Simulation summary

- tetragonal Pd5Ni (101) (space group P4/mmm, no. 123), 7.9 Å slab: WC workfunction 4.8 eV
- tetragonal Mn2NiAl3 (110) (space group P4/mmm, no. 123), 3.9 Å slab: HSE06 hybrid DFT workfunction 4.5 eV
- D019 MoIr3 (0001), 4.4 Å slab: optB88-vdW workfunction 4.9 eV
- monoclinic Nb3Rh7 (100) (space group C2/m, no. 12), 13.7 Å slab: HSE06 hybrid DFT workfunction 4.0 eV
- ordered In0.25Ga0.75Se, Ge atom occupying a Ga lattice site (site 3 of 3) in a sheet, 1/12 substitution: PBEsol+D3(BJ) workfunction 4.4 eV
- monoclinic Mg7In2Ga2 (100) (space group C2/m, no. 12), 6.8 Å slab: DFT (PBEsol) workfunction 3.8 eV
- cubic HfPdAgAl (110) (space group F-43m, no. 216), 6.8 Å slab: rev-vdW-DF2 workfunction 4.4 eV
- Ba6Pd2Zn, thin (11-20)-oriented layer, thickness ≈ 8 Å, indices referred to the ordered cell, La substituted for the outermost Ba: vdW-DF3-opt2 workfunction 2.6 eV
- FeB-type ZrGe (001), 8.1 Å slab: HSEsol workfunction 3.8 eV
- orthorhombic Hf2NiC (110) (space group Cmcm, no. 63), 6.5 Å slab: DFT (PBEsol) workfunction 3.3 eV
- TiZn3, thin (0001)-oriented layer, about 8 Å thick, with silver in place of the outermost zinc: DFT (PBEsol) workfunction 4.7 eV
- orthorhombic TiPdSi (001) (space group Pnma, no. 62), 7.4 Å slab: r2SCAN+D3(BJ) workfunction 4.0 eV
- orthorhombic Nb3Pd (010) (space group Cmmm, no. 65), 6.6 Å slab: DFT (PBEsol) workfunction 4.5 eV
- SrCuO2, thin (100)-oriented layer, about 9 Å thick, with zinc in place of the outermost copper: r2SCAN meta-GGA (remark: doubtful: the cells may be in different spin or electronic states, so their differences needn't come from the stated change) workfunction 3.0 eV
- Sn3CuO4 (space group Amm2), sheet, 2 layers: DFT-LDA (remark: doubtful) workfunction 4.9 eV
- orthorhombic TiRu6Al5 (010) (space group Cmmm, no. 65), 12.7 Å slab: r2SCAN+SOC workfunction 4.7 eV